{"compound": "PtPd₂NiGe₄", "space_group": "Pm, monoclinic", "system": "-2.25% biaxial strain in the (001) plane, other dimensions held", "method": "RPBE", "DOS near EF (about ±0.2 eV) [states/eV per atom]": 0.326}
{"compound": "Mn3Co3Pt2", "space_group": "P4mm", "system": "+2% biaxial strain in the (001) plane, other dimensions held", "method": "PBE", "remark": "not the ground state", "DOS near EF (about ±0.2 eV) [states/eV per atom]": 0.821, "spin polarization near EF [%]": -41.85, "maximum local spin moment [μB]": 3.601, "avg. in-plane stress (+ = tension) [GPa]": 5.559}
{"compound": "Na₂ZnGe", "space_group": "Cmcm, orthorhombic", "method": "PBE", "remark": "doubtful", "DOS near EF (about ±0.2 eV) [states/eV per atom]": 0.083}
{"compound": "HfGa₂", "space_group": "P6/mmm, hexagonal", "method": "LDA", "remark": "doubtful: it relaxed to a cell whose proportions differ from the given one's by over 8%", "DOS near EF (about ±0.2 eV) [states/eV per atom]": 0.169, "Fermi-surface average of vF [10⁵ m/s]": 5.895}